Calculated properties

We ran r²SCAN on SnNi2Mg (space group P63/mmc, #194) and found that its states at Fermi level with spin-orbit coupling is 0.58 per eV per atom.